Simulation summary

We ran DFT-PBE on P replacing Si (site 2 of 2) in ordered Ge0.75Si0.25 [P3m1, trigonal] (1 in 8) (remark: doubtful: it includes the strain energy of another functional's geometry) and found that its substitutional energy is 0.28 eV. When PtAuSnGe7 [P1, triclinic] is calculated with PET-OMat-S (machine-learned potential), the G_VRH is 23.02 GPa, the Young's modulus (Voigt–Reuss–Hill average) is 61.99 GPa, the max. Γ phonon freq. (computed cell) is 181.7 cm⁻¹ and the ΔH_mix relative to PtAuSn8 (C222) and PtAuGe8 (C222) is 12.46 meV atom⁻¹. We ran DFT-PBE on O3-KCrS2 (11-20) (7.2 Å film) and found that its max. atomic spin moment ms is 3.069 Bohr magnetons. We ran DFT-r2SCAN on a neutral S antisite on the Se site (site 1 of 5) in Zr2Sn2S3Se5 [P1, triclinic] (24-atom cell, from the pure elements) (remark: doubtful: it includes the strain energy of another functional's geometry) and found that its E_form is -0.21 eV. When anosovite-type Ta3N5 (001) (5.2 Å film) is calculated with DFT (LDA), the electron affinity is 4.87 eV. We ran DFT-PBEsol on a neutral Sb antisite on the As site (site 3 of 3) in In3AlAs3Sb [R3m, rhombohedral] (32-atom cell) and found that its mean outward relaxation of the nearest neighbours around the defect is 0.119 Å and its maximum host-atom displacement is 0.123 Å. When ThAg2 (11-20) [P6/mmm, hexagonal] (12.0 Å film) is calculated with DFT-r2SCAN, the electronic density of states near the Fermi level (within about 0.2 eV) is 0.906 states/eV per atom. When W2MoSi6 (001) [C222, orthorhombic] (19.9 Å film) is calculated with DFT-PBE, the electron work function is 4.24 eV. We ran DFT-r2SCAN on Sn replacing Si in chalcopyrite MgSiAs2 [I-42d, tetragonal] (1 in 8) and found that its length of lattice vector a is 5.933 Å, its c-axis lattice parameter is 10.85 Å, its average nearest-neighbor distance at the 4-coordinate dopant site is 2.594 Å and its relative change in mean atomic volume is 2.116 %. We ran DFT (LDA) on Bi substituting for Nb in NbWS3Se [P3m1] (1 in 4) (remark: doubtful: it includes the strain energy of another functional's geometry) and found that its substitutional energy is 5.24 eV. We ran DFT-r2SCAN on a neutral Ti antisite on the Mo site in TiMoN [P3m1, trigonal] (27-atom cell) and found that its mean outward relaxation of the nearest neighbours around the defect is -0.037 Å and its maximum host-atom displacement is 0.038 Å. We ran PW91 on FeB-type TiSi (010) (3.6 Å film) and found that its electron work function is 4.08 eV. We ran DFT-PBE on the (100) surface of TaNbAsP [Imm2] (10.1 Å film) and found that its mean nearest-neighbour distance is 2.509 Å, its distance between the top and bottom atomic planes of the slab is 8.805 Å and its minimum distance between any two atoms is 2.379 Å. We ran DFT-PBE on a film, in (110) orientation, of BeFeNiSi (about 8 Å thick, with Mg for the outermost Be) (remark: doubtful) and found that its max. atomic spin moment ms is 1.063 Bohr magnetons. We ran HSE03 on Cl replacing O (site 2 of 6) in TiSiO4 [P2, monoclinic] (1 in 24) and found that its computed widest gap in the density of states around EF is 3.759 eV, its computed occupied-unoccupied gap is 0.893 eV, its total spin moment ms of the cell is 1 Bohr magnetons and its max. atomic spin moment ms is 0.295 Bohr magnetons. When Pt replacing Ni (site 3 of 3) in Fe4CoNi3 [Cmmm, orthorhombic] (16.7% Pt) is calculated with DFT-PBEsol, the length of lattice vector a is 5.034 Å, the b lattice parameter is 7.017 Å, the c-axis lattice parameter is 5.037 Å, the average nearest-neighbor distance at the 12-coordinate dopant site is 2.547 Å and the relative change in mean atomic volume is 3.393 %.